amorphous phase of In-Ga-Zn-O with 2:1:3 cation stoichiometry, O atom (neighbours Ga at 1.78 Å (which has 3 O), Zn at 2.08 Å (4 O), In at 2.15 Å (5 O); 3.0 Å from the defect) at an O vacancy (charge +1; the missing O was bonded to 2 In, 1 Ga and 1 Zn; nearest metals In at 2.4 Å, In at 2.4 Å, Zn at 2.5 Å, Ga at 2.7 Å and Ga at 3.2 Å) by HSE06 on r2SCAN geometries (remark: not checked against measurements; a learned potential made the glass; it may ionize in a larger cell; this form is never the stable one in HSE06) => ¹⁷O isotropic hfcc -39.7 MHz, ¹⁷O HFC tensor principal value of least magnitude -27.6 MHz, intermediate-magnitude principal value of the ¹⁷O hyperfine tensor -27.9 MHz, principal ¹⁷O HFCC (largest in magnitude) -63.7 MHz
O-atom loss on electron ionization of gaseous PO₂Br (products: POBr⁺ + O + 2 e⁻) by B2GP-PLYP-D3(BJ)//ωB97X-D3(BJ) (remark: not checked against measurements) => 0 K thermochemical threshold energy 15.44 eV
gas-phase dissociative ionization e⁻ + ZrMeF2 → ZrMeF⁺ + F + 2 e⁻ by r2SCAN-D4//ωB97X-D3(BJ) (remark: not checked against measurements) => 0 K thermochemical threshold energy 13.57 eV
shorted MIM capacitor with a monoclinic (P21/c) HfO₂(001) dielectric and W(110) electrodes, 8 cation planes thick, clamped to the polar phase's lattice, twofold axis a along the polar phase's long axis, bcc W strained to fit the film, abrupt single-domain model by r2SCAN+rVV10 (remark: the same calculation in HSE06 missed its lab check) => electron injection barrier (average of top and bottom contacts) 1.35 eV, hole barrier height averaged over both interfaces 3.25 eV
XeF₂ on Si(111) terminated by one H atom per surface Si atom, molecular adsorbate, areal density 0.87 nm⁻² by r2SCAN+rVV10 (remark: at best metastable, as a reacted form is lower in r2SCAN+rVV10) => shortest adsorbate-surface Xe(ads)···H(surf) contact (non-bonded) 3.10 angstrom, largest Xe-F bond length change, adsorbed minus free molecule 0.010 angstrom
Si–O bond cleavage in Si(OSiH₃)₃-OSiH₃ (a cluster model of SiO₂) by F⁻ in aqueous solution, microsolvated by 3 extra waters, 1 mol/L etchant, associative route by r2SCAN-D4/SMD//B3LYP-D4 (remark: this method missed its lab check; in ωB97M-V/SMD it lies below a neighboring minimum, so is no barrier from that side) => ΔG‡(TS1) vs. separated reactants (Si–F formation, 25 °C) 45.0 kJ mol⁻¹
Cl atom loss from gas-phase AlCl(AsH₃)⁻ to give Al(AsH₃)⁻ by ωB97M-V//ωB97X-D3(BJ) (remark: not checked against measurements) => dissociation energy at 0 K 4.89 eV
isolated neutral Ca–Bi atom pair, lowest-energy electronic solution found, head-on encounter, energy as E_CM by scalar-relativistic r2SCAN (remark: not checked against measurements; lacks spin-orbit coupling, which matters here) => minimum interatomic separation R_min in a collision at 1 eV 2.249 angstrom, minimum interatomic separation R_min in a collision at 3 eV 2.076 angstrom, minimum interatomic separation R_min in a collision at 10 eV 1.803 angstrom, minimum interatomic separation R_min in a collision at 30 eV 1.512 angstrom, minimum interatomic separation R_min in a collision at 100 eV 1.187 angstrom
wurtzite ZnO with Be on 25% of the cation sites, (0001) film at 0% biaxial strain, one quasi-random Zn36Be12O48 cell by HSE06 on r2SCAN+rVV10 geometries (remark: this method missed its lab check) => calculated band gap (counting any defect levels) 3.42 eV
conversion of surface-bound WO₂Cl₂ and BH₂ into surface-bound WO₂Cl and BH₂Cl on W(110) by rev-vdW-DF2 (remark: an earlier saddle may be higher) => d(W–Cl) at the transition state for the bond being cleaved 3.71 angstrom, Cl···B distance in the TS geometry (bond making) 2.23 angstrom, TS imaginary mode frequency with a frozen slab (absolute value) 227 1/cm, net adsorbate charge at the transition state from Bader analysis -2.16 e, change in forward activation energy on including zero-point energy 0.02 eV
a-WO₃ surface (4.1 OH nm⁻²) representing the native oxide of tungsten, reaction O-H* + Hf(OtBu)4 → O-Hf(OtBu)3* + tBuOH (Hf(OtBu)4 = tetrakis(tert-butoxo)hafnium), surface cell area 1.46 nm², p = 10 Pa by transition-state theory on optB88-vdW//r2SCAN+rVV10 (remark: not checked against measurements; an upper limit; one patch of a glass that a learned potential made) => k_B T² d ln k_des/dT for the gaseous product at 250 °C 1.30 eV, decadic logarithm of the rate constant for release of the gaseous product from the surface in s⁻¹ at 250 °C 6.3
ligand exchange reaction [Co(H₂O)₆]³⁺ + C₂H₃O₂⁻ → [Co(C₂H₃O₂)(H₂O)₅]²⁺ + H₂O in water, ligand, in any protonation state: acetate by LC-ωPBE-D3(BJ)/SMD//B3LYP-D4 with no outer waters (remark: the same calculation in ωB97M-V/SMD missed its lab check; the method's mean absolute error on like measurements is 8.8 log units) => log K for binding at 25 °C 17.7